Computed values

orthorhombic ordered ThSn$_{0.5}$Ge$_{0.5}$Te (Pmm2) by r²SCAN → theoretical density 8.78 g/cm^3, energy above the convex hull of competing phases 4 meV/atom, cohesive energy E$_{c}$ 5.06 eV atom⁻¹, total DOS at the Fermi energy 0.21 per eV per atom
monoclinic Mn-Fe-Ni compound Mn$_{3}$FeNi$_{6}$ (Cm), transition: Curie by r2SCAN linear response → Curie temperature T$_{C}$ in the mean-field approximation (linear-response method) 1120 K, Weiss temperature from linear-response exchange parameters 1081 K, spin-wave bandwidth (linear response) 198 meV, D$_{sw}$ (linear response) 349 meV Å²
rhombohedral cesium platinum hafnium telluride Cs$_{2}$Pt$_{3}$HfTe$_{6}$ (R$\bar{3}$m) by r2SCAN+rVV10 → volume per atom 32.8 Å^3/atom
rhombohedral Ca-Pd compound Ca$_{9}$Pd (R$\bar{3}$) by r²SCAN → volume per atom 39.9 Å^3/atom
cubic yttrium gallium chromium oxide Y$_{3}$Ga$_{3}$Cr$_{2}$O$_{12}$ (Ia$\bar{3}$d), (100) slab by r²SCAN (remark: may be polar) → surface energy 1.91 J/m²
rhombohedral thulium lutetium oxide TmLuO$_{3}$ (R$\bar{3}$) by HSE06+D3 → highest zone-centre vibrational wavenumber from HSE06, excluding the LO shift 631 cm^-1, fraction of the total IR intensity in the strongest line (HSE06) 44 %, IR intensity of the strongest mode (HSE06) 1724 km/mol per formula unit, volume-normalised total infrared band strength at the HSE06 level 58.80 km/mol per Å³, frequency ω of the mode with the highest IR intensity at the HSE06 level 301 cm^-1
TlCu2SbS4 (Ama2) by HSE → theoretical E$_{g}$^dir 2.01 eV, bandgap calculated with spin–orbit coupling (SOC) 1.98 eV, theoretical density 4.98 g/cm^3, energy above the convex hull of competing phases 29 meV/atom
tetragonal AgAl$_{3}$As$_{2}$Te$_{2}$ (P$\bar{4}$m2) by r2SCAN+rVV10 → magnetic moment per atom 0.00 μ_B/atom
rhombohedral potassium zinc tin antimonide K$_{4}$Zn$_{7}$Sn$_{6}$Sb$_{10}$ (R3c), (10$\bar{1}$0) slab by r²SCAN (remark: may be polar) → surface energy 0.40 J/m²
orthorhombic lanthanum tungsten boride LaWB$_{4}$ (Pbam), temperature: 300 by Boltzmann equation in PET-MAD, on a structure that the potential relaxed and DFT didn't → highest principal lattice thermal conductivity at room temperature from the Peierls–Boltzmann equation with a machine-learned force field 40.80 W m-1 K-1, smallest principal value of the MLIP-based BTE lattice thermal conductivity tensor at room temperature 24.61 W m-1 K-1, κ$_{L}$ anisotropy (max/min) at room temperature from the phonon BTE with an ML potential 1.66, average isotopically pure lattice thermal conductivity at room temperature (BTE, machine-learning potential) 32.26 W m-1 K-1, phonon ⟨Γ/ω⟩ at room temperature (MLIP, BTE) 0.54 %, relative coherence contribution to the lattice thermal conductivity at room temperature (BTE, machine-learned potential) 0.62 %
K2Li2SrBi2 (R-3m) by r²SCAN → theoretical Kane energy E$_{P}$ of the lowest direct interband transition 4.52 eV
FeCo9 (P4/m) by r²SCAN → shear modulus μ 89 GPa, E-modulus 234 GPa
rhombohedral zirconium nitride Zr$_{2}$N (R$\bar{3}$m), (0001) slab by r2SCAN+rVV10 → work function Φ 4.67 eV
tetragonal Ag$_{2}$HgSiTe$_{4}$ (I$\bar{4}$) by r²SCAN → volume per atom 31.6 Å^3/atom
hexagonal magnesium scandium sulfide Mg$_{2}$ScS$_{3}$ (P6$_{3}$/mmc) by r2SCAN+rVV10 → smallest principal plasma frequency ħω_p 0.37 eV, ratio of the second-largest to the largest principal plasma energy 1, flat-surface absorptance averaged over the solar spectrum 72 %, visible light transmittance of a film 10 nm thick 76 %, plasmonic quality factor −ε$_{1}$/ε$_{2}$ at 1550 nm 0.07, reflectance (1550 nm) 58 %
rhombohedral cesium iron fluoride CsFeF$_{6}$ (R$\bar{3}$) by r2SCAN+U → shear modulus μ 6 GPa, E-modulus 16 GPa
monoclinic lead bismuth manganese oxide PbBiMnO$_{4}$ (P2$_{1}$/c), temperature: 300 by Boltzmann equation in r2SCAN+U → mean fractional linewidth ⟨Γ/ω⟩ at room temperature from the r2SCAN+U phonon Boltzmann equation 4.66 %, relative contribution of phonon coherences to the lattice thermal conductivity at room temperature (BTE, r2SCAN+U) 30.35 %
triclinic ordered SiTe$_{0.5}$S$_{0.5}$ (P1), temperature: 300 by Boltzmann equation in r2SCAN+rVV10 → orientation-averaged phonon thermal conductivity at room temperature from r²SCAN Boltzmann transport calculations 3.34 W m-1 K-1, minimum principal component of κ$_{ph}$(300 K) from the BTE at the r²SCAN level 0.68 W m-1 K-1, ratio of maximum to minimum directional lattice thermal conductivity at room temperature from the Boltzmann transport equation with the r2SCAN functional 6.95, mean relative spectral width of the phonon modes at room temperature from Boltzmann transport theory at the r²SCAN level 1.13 %, wave-like tunneling fraction of the lattice thermal conductivity at room temperature from the Boltzmann transport equation with r2SCAN 3.90 %
monoclinic magnesium tungstate (MgWO$_{4}$) (C2/m) by r²SCAN → magnetic moment per atom 0.00 μ_B/atom
WOCl4 (I4) by r2SCAN+rVV10 → ΔE$_{f}$ -1.44 eV atom⁻¹ [measured: formation enthalpy -671.11 kJ/mol (single crystal, 298.15 K, solution calorimetry)]
tetragonal Zr$_{2}$Nb$_{3}$Co$_{4}$CuSn$_{5}$ (I$\bar{4}$m2), temperature: 300 by Boltzmann equation in PET-MAD, on a structure that the potential relaxed and DFT didn't → mean lattice thermal conductivity κ$_{L}$ at room temperature (BTE, machine learning potential) 11.88 W m-1 K-1, highest principal lattice thermal conductivity at room temperature from the Peierls–Boltzmann equation with a machine-learned force field 14.36 W m-1 K-1, smallest principal value of the MLIP-based BTE lattice thermal conductivity tensor at room temperature 6.91 W m-1 K-1, κ$_{L}$ anisotropy (max/min) at room temperature from the phonon BTE with an ML potential 2.08, average isotopically pure lattice thermal conductivity at room temperature (BTE, machine-learning potential) 12.18 W m-1 K-1, phonon ⟨Γ/ω⟩ at room temperature (MLIP, BTE) 0.66 %
GaGe2AsH2Cl2 (P3m1) by r2SCAN+rVV10 → ΔE$_{f}$ -0.43 eV atom⁻¹
orthorhombic holmium rhodium germanide HoRhGe$_{2}$ (Immm), (001) slab by r²SCAN → surface energy 1.30 J/m²
orthorhombic HfNb$_{2}$ON$_{4}$ (Cmc2$_{1}$) by r²SCAN → volume per atom 13.2 Å^3/atom
monoclinic ThTeSe$_{2}$ (P2$_{1}$/m) by vdW-DF-cx → theoretical VBM–CBM gap 0.46 eV
orthorhombic zinc thorium nitride ZnThN$_{2}$ (Pnma) by Boltzmann equation in r2SCAN → wave-like tunneling fraction of the lattice thermal conductivity at room temperature from the Boltzmann transport equation with r2SCAN 4.68 %, ratio of maximum to minimum directional lattice thermal conductivity at room temperature from the Boltzmann transport equation with the r2SCAN functional 1.60, minimum principal component of κ$_{ph}$(300 K) from the BTE at the r²SCAN level 4.80 W m-1 K-1, mean relative spectral width of the phonon modes at room temperature from Boltzmann transport theory at the r²SCAN level 2.65 %, isotropic average of the lattice thermal conductivity at room temperature at the r2SCAN level 5.9 W m-1 K-1
monoclinic Ni-Pd compound Ni$_{2}$Pd$_{3}$ (C2/m), element: Ni by r2SCAN, with a core hole → mean Ni 2p3/2 BE (with core hole) 851.56 eV, span of 2p3/2 XPS binding energies over all nickel sites 0.00 eV
cubic calcium indium fluoride CaIn$_{3}$F$_{8}$ (Pm$\bar{3}$m) by r2SCAN+rVV10 → magnetic moment per atom 0.00 μ_B/atom
tetragonal titanium cobalt tin telluride Ti$_{2}$Co$_{2}$SnTe (I$\bar{4}$2d), (110) slab, nonmagnetic calculation by r2SCAN+rVV10 → surface energy 2.09 J/m²
rhombohedral boron monoselenide (BSe) (R3m), (01$\bar{1}$8) slab by r2SCAN+rVV10 (remark: may be polar) → surface energy 0.82 J/m²
La4Ta4W5O27 (P-3c1) by r²SCAN → bulk elastic modulus 195 GPa
cubic Sc-Co-Cd compound ScCo$_{4}$Cd (F$\bar{4}$3m) by r²SCAN → ΔE$_{f}$ -0.11 eV atom⁻¹